r²SCAN ΔSCF on r²SCAN+rVV10 geometries predicts that a surface W atom (bonded to H, O and 10 W; 1.1 Å below the adsorbate-free surface's top heavy atom) beside the adsorbed product of the step NH3 → NH2* + H* (NH3 dissociates at a bond to H) on half-monolayer (2×1) phase of O in triply coordinated sites on W(110) (adsorbate coverage of 0.88 per nm²) (remark: its lab check passed, but had no case like this; the product may have lower forms) has a core-level W 4f7/2 binding energy (from the Fermi level, calibrated to one measured line) of 31.58 eV, a core-level W 4f7/2 binding-energy shift (relative to the substrate's own line) of 0.19 eV, an initial-state part of the W 4f7/2 shift (relative to the substrate's own line) of 0.30 eV and a final-state (screening) part of the W 4f7/2 shift (relative to the substrate's own line) of -0.11 eV.